| compound | symmetry | system | functional | remark | substitutional energy [eV] |
|---|---|---|---|---|---|
| schafarzikite-type ZnSb2O4 | - | Cu at the Zn position (Cu_Zn), 1 in 4 | revPBE+D3(BJ) | - | 2.54 |
| ordered Ge0.75Si0.25O2 | Cmmm | N at the O position (N_O) (site 3 of 3), 1 in 16 | DFT-r2SCAN | - | 4.29 |
| Y3Sc2InN6 | P3m1 | Hf at the Y position (Hf_Y) (site 3 of 3), 1 in 9 | DFT-r2SCAN | - | -0.44 |
| BAlSb2 | R3m | Ge substituting for B, 1 in 7 | PBE+D3(BJ) | doubtful: it includes the strain energy of another functional's geometry | -0.87 |
| Si2N2O | Cmc21 | Ga at the Si position (Ga_Si), 1 in 12 | LAK | doubtful: it includes the strain energy of another functional's geometry | 4.32 |
| NbMoSSe3 | P3m1 | P substituting for S (next to 3 Nb), 1 in 6 | PET-MAD-S 1.6 (machine-learned potential) | doubtful: it includes the strain energy of another functional's geometry | 1.67 |
| ordered Hf1.5Ti0.5AlC | P3m1 | Zr at the Ti position (Zr_Ti), 1 in 4 | DFT-r2SCAN | - | -0.08 |
| Ca6Pb2NSe | Fm-3m | P at the Se position (P_Se), 1 in 4 | DFT-PBEsol | - | 1.68 |
| ZrTiNbN3 | I4mm | Mn substituting for Ti, 1 in 5 | DFT-PBE | doubtful: it includes the strain energy of another functional's geometry | 3.61 |
| HgZn2Sn3P6 | P-4m2 | Ga at the Sn position (Ga_Sn) (site 2 of 2), 1 in 6 | DFT-PBE | - | 0.01 |
| YAg2 | I4/mmm | La substituting for Y, 1 in 9 | DFT (LDA) | - | 0.65 |
| MgCd2Zn3O6 | P3m1 | Ag at the Cd position (Ag_Cd) (site 2 of 2), 1 in 6 | PW91 | doubtful: it includes the strain energy of another functional's geometry | 2.67 |